With DFT-r2SCAN, we obtain for O vacancy in the vicinity of the a-In$_3$GaZn$_2$O$_8$/a-HfO$_2$ interface (5.0 Å from interface 1 in a-In$_3$GaZn$_2$O$_8$, coordinated by 3 Ga and 1 Zn) (remark: one site in one model; one charge is only metastable; the glass itself may hold the carrier; the defect moves or rebonds away from this site; a lower structure may be missing; the same calculation in HSE06 missed its lab check) a (+2/0) charge transition level above the VBM of amorphous In$_3$GaZn$_2$O$_8$ of 2.14 eV.
Calculations on an O vacancy near the interface of amorphous Al2O3 on amorphous In3GaZn2O8 (2.6 Å into the amorphous In3GaZn2O8 from interface 1) with TASK (remark: one site in one model; the glass itself may hold the carrier; the defect moves or rebonds away from this site; a lower structure may be missing; the same calculation in HSE06 missed its lab check) yield a (+2/0) charge transition level above the VBM of amorphous In$_3$GaZn$_2$O$_8$ of 1.30 eV.